Computed values

[r2SCAN meta-GGA] O8 Pu1 Rb4 Y3 (space group R-3m): enthalpy of formation = -2.9 eV atom⁻¹
[r2SCAN+rVV10] Se3 Y2 (space group P21/m): m_e* along b = 0.33 m₀, electron effective mass m_e* at 13° from a = 1.5 m₀, electron effective mass m_e* at 13° from the (001) normal = 6.8 m₀
[r2SCAN meta-GGA] MgAg5 (space group Cmmm): real dielectric function ε_1(633 nm) = -18, dielectric loss factor ε″ at 633 nm wavelength = 2.1
[r2SCAN meta-GGA] SrAu (space group Cmcm): DOS at the Fermi level (SOC included) = 0.66 per eV per atom
[r2SCAN meta-GGA] Pt2 Rh3 V4 (space group C2/m): bulk modulus B = 225 GPa
[r2SCAN+rVV10] Sb4 Se1 Y5 (space group Immm): CIELAB lightness L* = 68, CIELAB a* = -1, yellowness (b*) = 0.00, C* (CIELAB color) = 1
[r2SCAN meta-GGA] La2CuZrO6 (space group P21/m): conduction-band effective mass = 2.30 m₀
[r2SCAN meta-GGA] As4 La1 Pd6 (space group P-6m2): C_abs/V of a small sphere in water (400–700 nm) = 19 μm²/μm³, C_abs/V of a small sphere in water (700–1350 nm) = 6.8 μm²/μm³
[r2SCAN meta-GGA] Ir1 Pt2 Rh1 (space group P4mm): Rh 4d PDOS per atom integrated over occupied states = 8.1, normalized first moment of the occupied Rh 4d projected density of states about E_F = -3.29 eV, Ir 5d PDOS per atom integrated over occupied states = 7.8, normalized first moment of the occupied Ir 5d projected density of states about E_F = -3.84 eV, Pt 5d PDOS per atom integrated over occupied states = 8.9, normalized first moment of the occupied Pt 5d projected density of states about E_F = -3.67 eV
[r2SCAN+rVV10] La6 Sb2 Se3 Si1 (space group C2/m): R(450 nm) = 33 %, R(550 nm) = 31 %, R(633 nm) = 29 %, R(650 nm) = 29 %
[r2SCAN meta-GGA] SrIn2Ge (space group P21/m): absorptive part of the interband relative permittivity at 3 eV = 14, absorptive part of the interband relative permittivity at 5 eV = 5.0
[r2SCAN meta-GGA] Hf15 O32 Si1 (space group P1): energy above the convex hull = 63 meV atom⁻¹, atomisation energy per atom = 7.67 eV atom⁻¹, density ρ = 9.91 g/cm3, energy of formation including the spin-orbit interaction = -3.690 eV atom⁻¹, cohesive energy including spin-orbit coupling = 7.56 eV atom⁻¹